Calculated properties

We ran r²SCANh on Zn11SnMo12O48 (C2) and found that its net moment is 0.0 μB per atom. When Sc6IrO12 (R-3, no. 148) (start: r²SCAN) is calculated with spin-polarised G0W0 from r²SCAN, the margin from the conduction edge up to the lowest empty d level by G0W0 from r2SCAN is 0.00 eV. We ran HSE on V2O3(SeO4)2 (C2/c, no. 15) and found that its calculated band gap is 3.7 eV. When the neutral V(Al) defect in AlHf3N2 (P63/mmc, no. 194) is calculated with r²SCAN, the change of the net moment by a vacancy is 0.00 μB. When the neutral V(Zn) defect in K2Ag2Zn15 (R-3m, no. 166) is calculated with r²SCAN, the change of the net moment by a vacancy is 0.00 μB. When YRuIn5 (101) (P4/mmm, no. 123) is calculated with r²SCAN, the work function is 3.5 eV. When a dilute H solute in ZrAl4C4 (P-3m1) is calculated with r²SCAN, the heat of solution of H on C's site is 0.14 eV, the heat of solution of H on C's site at saturation is 0.46 eV and the change of volume by one atom of H on C's site is 1.3 Å³. When KTiTaO5 (Pnma, no. 62) is calculated with r²SCAN, the volume is 14 Å³ per atom. When Rh15Te16 (P2/m, no. 10) is calculated with r²SCAN, the bulk modulus is 123 GPa. As measured, BaSnO3 (cubic perovskite, Pm-3m) has a highest zone-centre phonon of 723 cm⁻¹ (single crystal, LO3 mode, flux-grown, far-IR spectroscopy). When barium stannate (C2/c, no. 15) is calculated with r²SCAN (remark: without LO-TO splitting), the top optical phonon is 760 cm⁻¹. We ran RPBE on HfNbC2 (10-14) (R-3m, no. 166) and found that its adsorption energy of O by RPBE is 0.237 eV. When Heusler Au2ZrIn (Fm-3m, no. 225) is calculated with r²SCAN, the net moment is 0.0 μB per atom. When Gd2Al3Si4 (101) (Cmce, no. 64) is calculated with r²SCAN, the adsorption energy of whole H2 in r2SCAN is -0.18 eV. When the (001) surface of RbSn3As3 (Pnma) is calculated with r²SCAN (remark: on (001), next to Rb and Sn), the barrier to splitting adsorbed H2 in r2SCAN is 1.55 eV, the barrier to splitting gaseous H2 in r2SCAN is 1.492 eV and the transition-state energy for splitting H2 in r2SCAN is 1.49 eV. When Mn3Zn11 (Immm, no. 71) is calculated with r²SCAN (remark: the magnetic order is undecided), the largest atomic moment is 3.87 μB, the magnetisation is 0.00 T, the size of the spin polarisation at Fermi level is 0.00 % and the lead of parallel spins over the best other order is -6 meV per magnetic atom. We ran r²SCAN+rVV10 on Cs2AgScCl6 (Fm-3m) and found that its net moment is 0.0 μB per atom. When FeCo5 (Cmmm, no. 65) is calculated with r²SCAN, the largest atomic moment is 2.95 μB, the magnetisation is 2.09 T, the size of the spin polarisation at Fermi level is 56 % and the lead of parallel spins over the best other order is 155 meV per magnetic atom. We ran r²SCAN on HfTeO5 (C2/c, no. 15) and found that its density is 7.34 g/cm³, its energy above competing phases is -24 meV/atom and its cohesive energy is 5.45 eV/atom. We ran r²SCAN on YPd2O4 (I41/a, no. 88) and found that its net moment is 0.0 μB per atom. When La2(CN2)3 (C2/c, no. 15) is calculated with HSE, the calculated least direct gap is 4.10 eV and the calculated band gap with spin-orbit coupling is 3.96 eV. When BiGa32Al15O72 (P3, no. 143) is calculated with r²SCAN, the calculated band gap is 2.7 eV. We ran r²SCAN on Sc2GeSe (I41/amd) and found that its bulk modulus is 82 GPa. When HgGa4As4S (0001) (R3m, no. 160) is calculated with r²SCAN+rVV10 (remark: may be polar), the surface energy is 0.9 J/m². We ran r²SCAN on the (10-10) surface of BaPt3Cu2 (P6/mmm) and found that its surface energy is 1.4 J/m².